DFT results

* amorphous indium gallium zinc oxide (In:Ga:Zn = 5:1:3 in atomic ratio) with interstitial hydrogen, q = -1, H–In = 1.76 Å, H–Ga = 2.04 Å, nearest O at 2.49 Å from H: r2SCAN (remark: a learned potential made the glass; this method's wavenumbers just missed their lab check) highest-frequency H vibrational mode (harmonic) 1664 1/cm, q_Bader(H) -0.41 e
* H_i in a-In-Ga-O (In:Ga = 3:1), q = -1, H–Ga = 1.53 Å, H–In = 2.27 Å, nearest O at 2.14 Å from H: r2SCAN (remark: a learned potential made the glass; this method's wavenumbers just missed their lab check) highest-frequency H vibrational mode (harmonic) 2108 1/cm, q_Bader(H) -0.41 e
* single hydrogen atom at an oxygen vacancy site in amorphous In-Ga-Zn oxide, cation ratio In:Ga:Zn = 1:2:1, q = +1, H–Ga = 1.60 Å, nearest O at 2.73 Å from H: r2SCAN (remark: a learned potential made the glass; this method's wavenumbers just missed their lab check) highest-frequency H vibrational mode (harmonic) 1734 1/cm, q_Bader(H) -0.45 e
* an O vacancy holding one H in amorphous InGaZnO4, charge -1, with H bonded to Ga at 1.62 Å, In at 1.81 Å, and 2.25 Å from the nearest O: r2SCAN (remark: a learned potential made the glass; this method's wavenumbers just missed their lab check) highest-frequency H vibrational mode (harmonic) 2006 1/cm, q_Bader(H) -0.47 e
* amorphous indium gallium zinc oxide (In:Ga:Zn = 3:2:1 in atomic ratio) with interstitial hydrogen, q = -1, d(H–In) = 1.78 Å, 2.17 Å, d_min(H···O) = 2.21 Å: r2SCAN (remark: a learned potential made the glass; this method's wavenumbers just missed their lab check) highest-frequency H vibrational mode (harmonic) 1602 1/cm, q_Bader(H) -0.40 e
* single hydrogen atom at an oxygen vacancy site in amorphous In-Ga-Zn oxide, cation ratio In:Ga:Zn = 1:3:6, q = +1, H–Ga = 1.64 Å, H–Zn = 2.11 Å, nearest O at 2.62 Å from H: r2SCAN (remark: a learned potential made the glass; this method's wavenumbers just missed their lab check) highest-frequency H vibrational mode (harmonic) 1554 1/cm, q_Bader(H) -0.45 e
* amorphous indium gallium zinc oxide (In:Ga:Zn = 4:2:3 in atomic ratio) with interstitial hydrogen, q = -1, H–In = 1.82 Å, nearest O at 2.65 Å from H: r2SCAN (remark: a learned potential made the glass; this method's wavenumbers just missed their lab check) highest-frequency H vibrational mode (harmonic) 1449 1/cm, q_Bader(H) -0.45 e
* an O vacancy holding one H in amorphous Ga-Zn oxide (Ga:Zn = 1:5), charge -1, with H bonded to Zn at 1.63 Å, Zn at 1.87 Å, and 2.49 Å from the nearest O: r2SCAN (remark: a learned potential made the glass; this method's wavenumbers just missed their lab check) highest-frequency H vibrational mode (harmonic) 1508 1/cm, q_Bader(H) -0.44 e
* single hydrogen atom at an oxygen vacancy site in amorphous In-Ga-Zn oxide, cation ratio In:Ga:Zn = 1:3:2, q = -1, H–Ga = 1.83 Å, H–In = 1.88 Å, nearest O at 2.47 Å from H: r2SCAN (remark: a learned potential made the glass; this method's wavenumbers just missed their lab check) highest-frequency H vibrational mode (harmonic) 1324 1/cm, q_Bader(H) -0.48 e
* single hydrogen atom at an oxygen vacancy site in amorphous In-Ga-Zn oxide, cation ratio In:Ga:Zn = 1:1:2, q = +1, d(H–Zn) = 1.69 Å, 1.72 Å, d_min(H···O) = 2.60 Å: r2SCAN (remark: a learned potential made the glass; this method's wavenumbers just missed their lab check) highest-frequency H vibrational mode (harmonic) 1484 1/cm, q_Bader(H) -0.46 e
* an O vacancy holding one H in amorphous In-Sn-Zn oxide (In:Sn:Zn = 1:1:1), charge +1, with H bonded to Sn at 1.76 Å, and 2.82 Å from the nearest O: r2SCAN (remark: a learned potential made the glass; this method's wavenumbers just missed their lab check) highest-frequency H vibrational mode (harmonic) 1666 1/cm, q_Bader(H) -0.40 e
* interstitial H in amorphous In-Ga-Zn oxide (In:Ga:Zn = 1:4:1), charge -1, with H bonded to Ga at 1.68 Å, Zn at 1.86 Å, and 2.44 Å from the nearest O: r2SCAN (remark: a learned potential made the glass; this method's wavenumbers just missed their lab check) highest-frequency H vibrational mode (harmonic) 1453 1/cm, q_Bader(H) -0.46 e
* V_O filled by one H in amorphous Ga-Zn-O, Ga:Zn = 5:1, q = -1, d(H–Ga) = 1.54 Å, 2.07 Å, d_min(H···O) = 2.55 Å: r2SCAN (remark: a learned potential made the glass; this method's wavenumbers just missed their lab check) highest-frequency H vibrational mode (harmonic) 2015 1/cm, q_Bader(H) -0.46 e
* interstitial H in amorphous In-Zn oxide (In:Zn = 1:2), charge -1, with H bonded to Zn at 1.60 Å, In at 1.96 Å, and 2.39 Å from the nearest O: r2SCAN (remark: a learned potential made the glass; this method's wavenumbers just missed their lab check) highest-frequency H vibrational mode (harmonic) 1771 1/cm, q_Bader(H) -0.44 e
* V_O filled by one H in amorphous In-Zn-O, In:Zn = 5:1, charge -1, with H bonded to Zn at 1.75 Å, In at 2.06 Å, In at 2.13 Å, In at 2.30 Å, and 2.41 Å from the nearest O: r2SCAN (remark: a learned potential made the glass; this method's wavenumbers just missed their lab check) highest-frequency H vibrational mode (harmonic) 1176 1/cm, q_Bader(H) -0.51 e
* V_O filled by one H in amorphous In-Zn-O, In:Zn = 1:1, q = -1, d(H–Zn) = 1.59 Å, 1.78 Å, d_min(H···O) = 2.58 Å: r2SCAN (remark: a learned potential made the glass; this method's wavenumbers just missed their lab check) highest-frequency H vibrational mode (harmonic) 1649 1/cm, q_Bader(H) -0.44 e
* V_O filled by one H in amorphous Ga-Zn-O, Ga:Zn = 1:2, q = +1, d(H–Zn) = 1.71 Å, 1.75 Å, d_min(H···O) = 2.94 Å: r2SCAN (remark: a learned potential made the glass; this method's wavenumbers just missed their lab check) highest-frequency H vibrational mode (harmonic) 1383 1/cm, q_Bader(H) -0.45 e
* H_i in a-In-Zn-O (In:Zn = 2:1), q = -1, d(H–In) = 1.75 Å, 1.92 Å, d_min(H···O) = 2.40 Å: r2SCAN (remark: a learned potential made the glass; this method's wavenumbers just missed their lab check) highest-frequency H vibrational mode (harmonic) 1822 1/cm, q_Bader(H) -0.40 e
* single hydrogen atom at an oxygen vacancy site in amorphous In-Al-Zn oxide, cation ratio In:Al:Zn = 3:1:2, q = -1, H–In = 1.80 Å, H–Zn = 1.81 Å, nearest O at 2.32 Å from H: r2SCAN (remark: a learned potential made the glass; this method's wavenumbers just missed their lab check) highest-frequency H vibrational mode (harmonic) 1677 1/cm, q_Bader(H) -0.46 e
* V_O filled by one H in amorphous In-Ga-O, In:Ga = 1:5, q = -1, H–Ga = 1.58 Å, H–In = 2.17 Å, nearest O at 2.44 Å from H: r2SCAN (remark: a learned potential made the glass; this method's wavenumbers just missed their lab check) highest-frequency H vibrational mode (harmonic) 1889 1/cm, q_Bader(H) -0.45 e
* V_O filled by one H in amorphous In-Ga-O, In:Ga = 1:1, q = +1, H–Ga = 1.60 Å, H–In = 1.97 Å, nearest O at 2.50 Å from H: r2SCAN (remark: a learned potential made the glass; this method's wavenumbers just missed their lab check) highest-frequency H vibrational mode (harmonic) 1746 1/cm, q_Bader(H) -0.44 e
* H_i in a-In-Zn-O (In:Zn = 1:5), q = -1, d(H–Zn) = 1.72 Å, 1.91 Å, d_min(H···O) = 2.48 Å: r2SCAN (remark: a learned potential made the glass; this method's wavenumbers just missed their lab check) highest-frequency H vibrational mode (harmonic) 1317 1/cm, q_Bader(H) -0.46 e
* amorphous indium gallium zinc oxide (In:Ga:Zn = 2:1:1 in atomic ratio) with interstitial hydrogen, q = -1, H–Zn = 1.65 Å, H–In = 1.97 Å, nearest O at 2.56 Å from H: r2SCAN (remark: a learned potential made the glass; this method's wavenumbers just missed their lab check) highest-frequency H vibrational mode (harmonic) 1488 1/cm, q_Bader(H) -0.44 e
* an O vacancy holding one H in amorphous In-Ga-Zn oxide (In:Ga:Zn = 3:1:2), charge +1, with H bonded to Zn at 1.67 Å, In at 1.95 Å, and 2.77 Å from the nearest O: r2SCAN (remark: a learned potential made the glass; this method's wavenumbers just missed their lab check) highest-frequency H vibrational mode (harmonic) 1512 1/cm, q_Bader(H) -0.46 e